According to TM, VPd₆In (No. 123) (at p = 2.5 GPa) has a D(E) averaged from about 0.2 eV below to about 0.2 eV above EF of 0.600 states/eV per atom, a DOS spin polarization near EF of 41.63 % and a largest on-site spin moment of 0.902 μ_B. At the DFT-LDA level, In₅Ga₃P₄As₄ (No. 160) shows a theoretical band gap Eg of 0.0 eV.